InAl2P2As [Imm2], (010) surface, 12.0 Å film / HSE06@PBE / calculated energy band gap 1.42 eV